At the DFT (r2SCAN) level, iridium diphosphide in #14 shows a theoretical band-gap energy of 0.72 eV. As measured, it has an optical gap of 1.1 eV (300 K, direct).

At the DFT (PBEsol) level, ordered Sn0.5Ge0.25Si0.25O2 in #35 ((010)-plane biaxial strain: -3.6%, cell clamped out of plane) shows a m_h* (harmonic average over directions) of 1.422 m_0, an E(ε) − E(0) of 59.18 meV/atom and an average in-plane stress (tensile positive) of -27.31 GPa.

At the DFT (r2SCAN) level, SnSi3Ge4 in P-43m shows an atomic volume of 23.1 Å³ per atom.

At the DFT (PBE) level, Co2PdSi6 in #164 (remark: doubtful: it includes the strain energy of another functional's geometry) shows a formation energy per atom of -0.38 eV atom⁻¹.

At the DFT (PBEsol) level, Ni3RuSi8 in #12 shows a DOS within ~0.4 eV of E_F of 0.220 states/eV per atom.

At the DFT-LDA level, Pd2GeSi in Pmn21 shows a DOS within ~0.2 eV of E_F of 0.252 states/eV per atom.

According to PBE0, ordered Sc0.5Al0.25Ga0.25N in #47 has a theoretical direct band gap of 2.712 eV.

According to MACE-MPA-0+D3(BJ) (machine-learned potential), MgS6Zn5 in #156 has a formation energy per atom of -0.97 eV atom⁻¹.